* VFe$_{3}$ (Pm$\bar{3}$m): SevenNet-0 (machine-learned potential) V/N 11.1 Å3/atom
* Cu4Al3 (Immm): PET-OMat-S (machine-learned potential) V/N 13.2 Å3/atom
* Ag$_{3}$AuTeSe (R3): DFT (PBEsol) compression modulus 59 GPa
* Be2SSe (I-42d), at 10 GPa: r2SCAN meta-GGA lattice constant a 4.863 Å, lattice parameter c 9.721 Å, theoretical density 3.729 g/cc, ⟨d$_{NN}$⟩ 2.080 Å, minimum first-shell distance around Se 2.159 Å, longest Se–X distance (X = first-shell neighbor) 2.159 Å